Calculated properties

Compound; Case; Functional; Remark; Result
amorphous InGaZnO4 of low density (5.53 g/cm³); "O atom (bonded to 1 In, 1 Ga and 2 Zn; 3.87 Å from the defect) at interstitial H (charge -1; as H on metal; nearest metals Zn at 1.8 Å, In at 1.9 Å, Zn at 2.5 Å, Ga at 2.8 Å and In at 3.1 Å)"; DFT-r2SCAN; "such values missed their lab check; a learned potential made the glass; usually not the lowest form at this charge"; "¹⁷O QCC (C_Q) 2.65 MHz; electric field gradient asymmetry parameter 0.05"
amorphous indium gallium oxide with an atomic In:Ga ratio of 3:1; "O atom (neighbours Ga at 1.88 Å (which has 4 O), Ga at 1.91 Å (4 O), In at 2.19 Å (5 O), In at 2.55 Å (6 O); 2.25 Å from the defect) at an O vacancy (charge +2; the missing O was bonded to 4 In and 1 Ga; nearest metals Ga at 2.2 Å, In at 2.2 Å, In at 2.4 Å, In at 2.5 Å and In at 2.6 Å)"; DFT-r2SCAN; "such values missed their lab check; a learned potential made the glass; includes a lasting rearrangement of the glass"; "¹⁷O QCC (C_Q) -2.39 MHz; electric field gradient asymmetry parameter 0.75"
amorphous gallium zinc oxide with an atomic Ga:Zn ratio of 5:1; "O atom (bonded to 2 Ga and 1 Zn; 3.08 Å from the defect) at an O vacancy (charge +2; the missing O was bonded to 2 Ga and 2 Zn; nearest metals Ga at 2.2 Å, Ga at 2.4 Å, Zn at 2.5 Å, Zn at 2.7 Å and Ga at 3.0 Å)"; HSE06 on r2SCAN geometries; "such values missed their lab check; a learned potential made the glass; includes a lasting rearrangement of the glass"; ¹⁷O QCC (C_Q) 5.70 MHz
amorphous indium zinc oxide with an atomic In:Zn ratio of 1:3; "O atom (bonded to 1 In and 3 Zn; 3.49 Å from the defect) at interstitial H (charge -1; as a hydroxyl; nearest metals Zn at 2.3 Å, Zn at 2.4 Å, Zn at 2.5 Å, Zn at 2.7 Å and Zn at 2.9 Å)"; LAK on r2SCAN geometries; "such values missed their lab check; a learned potential made the glass; it may ionize in a larger cell; metals trap two of the electrons, and in HSE06 such forms are almost never as stable as charge +1; includes a lasting rearrangement of the glass"; ¹⁷O QCC (C_Q) 2.24 MHz
a-InGaZnO (In:Ga:Zn = 3:1:2); "O atom (bonded to 1 In and 2 Zn; 3.07 Å from the defect) at an O vacancy holding two H (charge +2; as one H on metal and a hydroxyl; the missing O was bonded to 4 In; nearest metals In at 2.0 Å, In at 2.2 Å, In at 2.3 Å, In at 2.5 Å and Ga at 3.5 Å)"; DFT-r2SCAN; "such values missed their lab check; a learned potential made the glass; includes a lasting rearrangement of the glass"; "¹⁷O QCC (C_Q) 4.50 MHz; electric field gradient asymmetry parameter 0.65"
a-InGaZnO (In:Ga:Zn = 4:1:1); O atom (bonded to 2 In and 1 Ga at 1.88 to 2.15 Å), defect-free, quenched sample 2; LAK on r2SCAN geometries; "such values missed their lab check; a learned potential made the glass"; ¹⁷O QCC (C_Q) 4.52 MHz
a-InGaZnO (In:Ga:Zn = 2:1:1); "O atom (bonded to 3 In; to 3 In and 1 Zn without the defect; 3.44 Å from the defect) at an O vacancy (charge +2; the missing O was bonded to 2 In and 1 Ga; nearest metals In at 2.2 Å, Ga at 2.9 Å, Zn at 3.2 Å, In at 3.4 Å and Ga at 3.8 Å)"; LAK on r2SCAN geometries; "such values missed their lab check; a learned potential made the glass"; ¹⁷O QCC (C_Q) 5.69 MHz
a-InGaZnO (In:Ga:Zn = 2:1:2); O atom (bonded to 1 In and 2 Zn at 1.89 to 2.08 Å), defect-free, quenched sample 1; HSE06 on r2SCAN geometries; "such values missed their lab check; a learned potential made the glass"; ¹⁷O QCC (C_Q) 4.80 MHz
a-InGaZnO (In:Ga:Zn = 1:3:6); "O atom (bonded to 1 Ga and 2 Zn; 3.12 Å from the defect) at interstitial H (charge -1; as H on metal; nearest metals Ga at 1.6 Å, Zn at 1.9 Å, Zn at 2.6 Å, Ga at 2.7 Å and Ga at 3.1 Å)"; HSE06 on r2SCAN geometries; "such values missed their lab check; a learned potential made the glass; usually not the lowest form at this charge"; ¹⁷O QCC (C_Q) 5.36 MHz
amorphous In-Ga-Zn oxide (In:Ga:Zn = 1:2:1); "O atom (bonded to 2 Ga and 1 Zn; 3.29 Å from the defect) at interstitial H (charge +1; as a hydroxyl; nearest metals Ga at 2.4 Å, Ga at 2.4 Å, Zn at 2.4 Å, Ga at 2.7 Å and Zn at 2.9 Å)"; HSE06 on r2SCAN geometries; "such values missed their lab check; a learned potential made the glass"; ¹⁷O QCC (C_Q) -5.55 MHz
amorphous In-Ga-Zn oxide (In:Ga:Zn = 1:1:2); "O atom (neighbours Ga at 1.81 Å (which has 4 O), In at 2.13 Å (5 O), In at 2.19 Å (5 O); 2.43 Å from the defect) at interstitial H (charge -1; as H on metal; nearest metals In at 1.8 Å, In at 2.0 Å, In at 2.9 Å, Zn at 3.0 Å and Zn at 3.0 Å)"; HSE06 on r2SCAN geometries; "such values missed their lab check; a learned potential made the glass; usually not the lowest form at this charge; includes a lasting rearrangement of the glass"; "¹⁷O QCC (C_Q) 4.00 MHz; electric field gradient asymmetry parameter 0.56"
a-InGaZnO (In:Ga:Zn = 1:3:2); "O atom (bonded to 1 In, 1 Ga and 1 Zn; 3.00 Å from the defect) at an O vacancy (charge 0; the missing O was bonded to 2 In and 1 Ga; nearest metals Ga at 1.6 Å, In at 1.7 Å, In at 2.2 Å, Zn at 2.7 Å and Ga at 2.7 Å)"; DFT-r2SCAN; "such values missed their lab check; a learned potential made the glass"; "¹⁷O QCC (C_Q) 3.49 MHz; electric field gradient asymmetry parameter 0.46"
a-InGaZnO (In:Ga:Zn = 1:1:4); "O atom (bonded to 1 Ga and 2 Zn; 3.01 Å from the defect) at an O vacancy (charge +2; the missing O was bonded to 4 Zn; nearest metals Zn at 2.0 Å, Zn at 2.1 Å, Zn at 2.2 Å, Zn at 2.8 Å and Zn at 3.3 Å)"; DFT-r2SCAN; "such values missed their lab check; a learned potential made the glass"; "¹⁷O QCC (C_Q) 3.03 MHz; electric field gradient asymmetry parameter 0.48"
non-crystalline In2O3; "O atom (bonded to 4 In; 3.67 Å from the defect) at interstitial H (charge -1; as a hydroxyl; nearest metals In at 2.7 Å, In at 2.9 Å, In at 2.9 Å, In at 3.0 Å and In at 3.2 Å)"; DFT-r2SCAN; "such values missed their lab check; a learned potential made the glass; the structure isn't a minimum in HSE06; it may ionize in a larger cell; metals trap two of the electrons, and in HSE06 such forms are almost never as stable as charge +1; includes a lasting rearrangement of the glass"; "¹⁷O QCC (C_Q) -1.72 MHz; electric field gradient asymmetry parameter 0.85"
non-crystalline Ga2O3; O atom (bonded to 3 Ga at 1.83 to 2.05 Å), defect-free, quenched sample 1; HSE06 on r2SCAN geometries; "such values missed their lab check; a learned potential made the glass"; ¹⁷O QCC (C_Q) -5.35 MHz
a-InGaZnO (In:Ga:Zn = 5:1:3); "O atom (bonded to 3 In; to 4 In without the defect; 2.39 Å from the defect) at an O vacancy holding one H (charge +1; as H on metal; the missing O was bonded to 3 In and 1 Zn; nearest metals In at 1.9 Å, In at 2.5 Å, In at 2.5 Å, Zn at 2.6 Å and In at 3.3 Å)"; LAK on r2SCAN geometries; "such values missed their lab check; a learned potential made the glass; includes a lasting rearrangement of the glass"; ¹⁷O QCC (C_Q) 4.17 MHz
amorphous In-Ga-Zn oxide (In:Ga:Zn = 2:1:3); "O atom (bonded to 1 In, 1 Ga and 2 Zn; 3.56 Å from the defect) at interstitial H (charge +1; as a hydroxyl; nearest metals Zn at 2.5 Å, In at 2.7 Å, In at 2.7 Å, In at 2.7 Å and Zn at 2.9 Å)"; DFT-r2SCAN; "such values missed their lab check; a learned potential made the glass; includes a lasting rearrangement of the glass"; "¹⁷O QCC (C_Q) -3.02 MHz; electric field gradient asymmetry parameter 0.78"
amorphous indium gallium oxide with an atomic In:Ga ratio of 1:1; O atom (bonded to 2 In and 1 Ga at 1.83 to 2.13 Å), defect-free, quenched sample 3; r2SCAN with semicore states; "such values missed their lab check; a learned potential made the glass"; ¹⁷O QCC (C_Q) 5.40 MHz
amorphous indium zinc oxide with an atomic In:Zn ratio of 1:1; "O atom (of a hydroxyl; neighbours Zn at 2.01 Å (which has 4 O), In at 2.15 Å (5 O), In at 2.23 Å (7 O); H at 0.997 Å; 1.0 Å from the defect) at interstitial H (charge -1; as a hydroxyl; nearest metals Zn at 2.4 Å, Zn at 2.5 Å, In at 2.5 Å, In at 2.6 Å and In at 2.7 Å)"; LAK on r2SCAN geometries; "such values missed their lab check; a learned potential made the glass; it may ionize in a larger cell; metals trap two of the electrons, and in HSE06 such forms are almost never as stable as charge +1; includes a lasting rearrangement of the glass"; "¹⁷O QCC (C_Q) -4.33 MHz; electric field gradient asymmetry parameter 0.47"
a-InGaZnO (In:Ga:Zn = 1:4:1); "O atom (bonded to 1 In and 2 Ga; 3.90 Å from the defect) at an O vacancy (charge 0; the missing O was bonded to 1 In and 2 Ga; nearest metals Ga at 1.6 Å, Ga at 1.7 Å, In at 2.0 Å, Ga at 3.0 Å and Ga at 3.3 Å)"; HSE06 on r2SCAN geometries; "such values missed their lab check; a learned potential made the glass; the sign means little, as η is near 1"; ¹⁷O QCC (C_Q) -2.36 MHz
amorphous In-Ga-Zn oxide (In:Ga:Zn = 4:2:3); "O atom (bonded to 1 In and 2 Ga; 2.94 Å from the defect) at an O vacancy (charge 0; the missing O was bonded to 1 In, 1 Ga and 1 Zn; nearest metals In at 1.4 Å, Zn at 1.9 Å, Zn at 2.7 Å, Ga at 3.1 Å and In at 3.4 Å)"; DFT-r2SCAN; "such values missed their lab check; a learned potential made the glass"; "¹⁷O QCC (C_Q) 4.73 MHz; electric field gradient asymmetry parameter 0.27"
amorphous indium zinc oxide with an atomic In:Zn ratio of 1:5; O atom (bonded to 4 Zn at 1.96 to 2.08 Å), defect-free, quenched sample 2; r2SCAN with semicore states; "such values missed their lab check; a learned potential made the glass; the sign means little, as η is near 1"; ¹⁷O QCC (C_Q) 2.15 MHz